Formula  Case  Functional  Remark  Result
amorphous HfO2 with 6.7 OH per 100 Å² of surface  reaction O-H* + GaCl3 → O-GaCl2* + HCl at a full inhibitor layer of aniline (bound by aniline + OH* → C6H6N* + H2O; 4.2 per nm²), less one molecule per cell,, 1.19 nm² cell, gas at 10 Pa  transition-state theory on r2SCAN+rVV10  not checked against measurements; one patch of a glass that a learned potential made; with estimated vibrations  log10(k_des/s⁻¹) of the gaseous product at 250 °C 13.0; log10 of the fraction of impinging molecules that react at 250 °C 0.0
amorphous SiO2 bearing 4.1 fluorine atoms per square nanometer  reaction F* + Hf(MeCp)2Me(OMe) → OMe* + Hf(MeCp)2MeF (Hf(MeCp)2Me(OMe) = methoxo(methyl)bis(methylcyclopentadienyl)hafnium), 1.45 nm² cell, gas at 10 Pa  transition-state theory on optB88-vdW//r2SCAN+rVV10  not checked against measurements; one patch of a glass that a learned potential made; the slab has a lower form  log10(k_des/s⁻¹) of the gaseous product at 250 °C 11.5